First-principles data

crystal  space group  system  theory  remark  result
Cl₆SrTi  #166  -  PBEsol  -  volume per atom 34.2 Å3/atom
Co₂Ir₃Ti₃  #189  -  HSE06  -  bulk elastic modulus 253 GPa
FKO₂Se  #11  +1.6% strain applied along the [100] axis  r2SCAN  -  strain energy 0.573 meV atom⁻¹; uniaxial stress (+ tensile, − compressive) 0.612 GPa
NbO₉Sn₂Sr₃  #164  in the Ba₃NbSn₂O₉ lattice  r2SCAN  -  mean nearest-neighbour (NN) spacing 2.219 Å; mean Sr-site bond distance (CN = 12) 2.958 Å
Ag₂NaSe₂Tl  #164  -  PBEsol  -  volume per atom 23.4 Å3/atom
LuTaSe4  P2/c  -3% uniaxial strain along [010], other dimensions held  PBEsol  -  wavenumber of the lowest-lying optical phonon at the Brillouin zone centre (negative if imaginary) 41.13 cm^-1
BaRaTe₆  #81  -  mBEEF  -  volume per atom 38.2 Å3/atom
CrNTi₂  #166  in the Zr₂CrN lattice  PBEsol  -  density of states within about 0.2 eV of the Fermi energy 1.307 states/eV per atom; average vF 1.815 10⁵ m/s; spin polarization ratio near the Fermi energy -9.99 %; maximum site-projected spin moment 3.109 μB
BiCu₃S₄  #215  -  PBEsol  -  formation energy per atom -0.24 eV atom⁻¹
Pt₃Si₂  #164  in the Ir₃Si₂ lattice  LDA  -  density of states within about 0.2 eV of the Fermi energy 0.596 states/eV per atom
Heusler Co₂FeGe  #225  -1.2% strain applied along the [110] axis  PBEsol  -  density of states within about 0.2 eV of the Fermi energy 1.140 states/eV per atom; average vF 2.151 10⁵ m/s; spin polarization ratio near the Fermi energy -66.48 %; maximum site-projected spin moment 2.783 μB; strain energy 1.128 meV atom⁻¹; uniaxial stress (+ tensile, − compressive) -1.710 GPa
Ba₂LaO₆Ru  #148  +1% strain applied along the [0001] axis  TASK  not the ground state  magnetization M 0.30 Bohr magnetons per atom
Cu₂Mg₃Tl  #123  -  TM  doubtful: the cell isn't fully relaxed  formation energy per atom 0.00 eV atom⁻¹
Al₂CO  #166  -  PET-OMat-S (machine-learned potential)  -  volume per atom 10.1 Å3/atom
CN₃TiV₃  #221  -  LDA  -  density of states within about 0.2 eV of the Fermi energy 0.652 states/eV per atom
HfIr₂Sc  #123  -  LDA  -  volume per atom 16.3 Å3/atom
BiI₂LaO₂  #99  -  PBEsol  -  electron band mass 0.22 m_e
Al5P2As2Bi  R3m  -1.5% biaxial strain in the (0001) plane  HSEsol  -  volume per atom 22.6 Å3/atom
Ba₂NRuZn  #123  -  SevenNet-l3i5 (machine-learned potential)  doubtful: it relaxed to a cell whose proportions differ from the given one's by over 8%  wavenumber of the lowest-lying optical phonon at the Brillouin zone centre (negative if imaginary) -475.2 cm^-1
BaGa4Ge3  P4/mmm  -  PET-OMat-S (machine-learned potential)  -  volume per atom 22.8 Å3/atom
AlGa₃N₃P  #160  -  PBEsol  doubtful: the gap is so narrow that the bands may be inverted  hole eff. mass (directional harmonic avg.) 0.350 m_e
Mo₄Ta  #166  -  HSE06  -  volume per atom 15.9 Å3/atom
Ag₂CTi₂  #166  -  r2SCAN  -  density 7.239 g/cm³; mean nearest-neighbour (NN) spacing 2.419 Å; lattice parameter a 3.051 Å; c lattice constant 27.61 Å; mean Ag-site bond distance (CN = 13) 3.015 Å
CaGeIr₂Ti  #119  -  HSE06  -  formation energy per atom -0.75 eV atom⁻¹
Cd₃Mg₂S₃Te₂  #160  +1.6% strain applied along the [112̄0] axis  HSE06  -  calculated lowest direct bandgap 0.997 eV; strain energy 1.065 meV atom⁻¹; uniaxial stress (+ tensile, − compressive) 0.752 GPa
AgBS₂  #122  (001) biaxial strain, ε = -3%  r2SCAN  -  volume per atom 15.8 Å3/atom
CaSe₂Y  #123  -  LDA  -  formation energy per atom -2.01 eV atom⁻¹
Nb2MoRu  Fm-3m  -  r2SCAN  -  volume per atom 16.2 Å3/atom
AlCuW  #151  -  HSE06  -  wavenumber of the lowest-lying optical phonon at the Brillouin zone centre (negative if imaginary) 41.61 cm^-1
CdCu₂S₂SiTe₂  #5  +1% strain applied along the [001] axis  HSE06  -  volume per atom 23.6 Å3/atom
AlIn₆P₇  #119  -  PBEsol  -  volume per atom 24.6 Å3/atom
Al₂PtRu₃Ti₂  #123  -  PET-OMAD-S (machine-learned potential)  -  formation energy per atom -0.85 eV atom⁻¹